Simulation summary

Lu substituting for Ta in wolframite-type ScTaO4 (P2/c) (1 in 4) was studied in DFT (r2SCAN), where its unit-cell edge length a equals 4.812 Å, its b lattice parameter equals 5.769 Å, its c lattice constant equals 5.218 Å, its mean distance between the dopant and its 6 nearest neighbours equals 2.175 Å and its change in average atomic volume equals 3.679 %.
Within DFT (r2SCAN), selenium replacing tellurium (site 2 of 2) in RbScTe2 (R3m) (1/14 substitution) is found to have a unit-cell edge length a of 4.300 Å, a c lattice constant of 25.51 Å, a mean distance between the dopant and its 3 nearest neighbours of 2.772 Å and a change in average atomic volume of -1.368 %.